Calculated properties

Mg2ScSbO6 (R3) by r2SCAN -> elastic constant (C11) 310 GPa, elastic constant (C12) 119 GPa, elastic constant (C13) 103 GPa, elastic constant (C33) 285 GPa, elastic constant (C44) 103 GPa, elastic constant (C14) 3.2 GPa
CsIO3 (No. 31) by r2SCAN -> elastic constant (C11) 46.4 GPa, elastic constant (C12) 17.4 GPa, elastic constant (C13) 9.7 GPa, elastic constant (C22) 38.4 GPa, elastic constant (C23) 13.9 GPa, elastic constant (C33) 41.4 GPa
CaCu2GeS4 (No. 121) by r2SCAN -> elastic constant (C11) 104 GPa, elastic constant (C12) 69.3 GPa, elastic constant (C13) 59.6 GPa, elastic constant (C33) 57.4 GPa, elastic constant (C44) 25.6 GPa, elastic constant (C66) 16.4 GPa
Ge2TeSe (Pmc21) by r2SCAN+rVV10 and r2SCAN -> elastic constant (C11) 97.4 GPa, elastic constant (C12) 34.8 GPa, elastic constant (C13) 2.9 GPa, elastic constant (C22) 52.0 GPa, elastic constant (C23) -4.0 GPa, elastic constant (C33) 103 GPa
Na2Co(HPO3)2 (No. 19) by r2SCAN+U and HSE06 -> elastic constant (C11) 141 GPa, elastic constant (C12) 40.3 GPa, elastic constant (C13) 32.9 GPa, elastic constant (C22) 101 GPa, elastic constant (C23) 33.5 GPa, elastic constant (C33) 75.6 GPa
Sr4SnS5 (I4) by r2SCAN+rVV10 and r2SCAN -> elastic constant (C11) 113 GPa, elastic constant (C12) 28.0 GPa, elastic constant (C13) 17.1 GPa, elastic constant (C33) 119 GPa, elastic constant (C44) 21.1 GPa, elastic constant (C66) 33.8 GPa
ZnV3O8 (Iba2) by r2SCAN+U and HSE06 -> elastic constant (C44) 45.5 GPa, elastic constant (C55) 49.7 GPa, elastic constant (C66) 40.7 GPa
La3BeCrS7 (No. 173) by r2SCAN and HSE06 -> elastic constant (C11) 108 GPa, elastic constant (C12) 35.0 GPa, elastic constant (C13) 41.8 GPa, elastic constant (C33) 81.8 GPa, elastic constant (C44) 34.7 GPa
Cu3GeO4 (No. 31) by PBEsol+U -> elastic constant (C11) 234 GPa, elastic constant (C12) 91.3 GPa, elastic constant (C13) 71.7 GPa, elastic constant (C22) 164 GPa, elastic constant (C23) 78.8 GPa, elastic constant (C33) 152 GPa
La3MnFeS7 (No. 173) by r2SCAN and HSE06 -> elastic constant (C11) 109 GPa, elastic constant (C12) 38.6 GPa, elastic constant (C13) 47.0 GPa, elastic constant (C33) 69.8 GPa, elastic constant (C44) 32.9 GPa
WO3 (No. 19) by r2SCAN -> elastic constant (C44) 57.2 GPa, elastic constant (C55) 63.4 GPa, elastic constant (C66) 41.9 GPa
ZrSnSi2O7 (No. 5) by r2SCAN -> elastic constant (C44) 71.4 GPa, elastic constant (C55) 87.2 GPa, elastic constant (C66) 49.3 GPa, elastic constant (C15) -9.2 GPa, elastic constant (C25) 27.6 GPa, elastic constant (C35) 14.6 GPa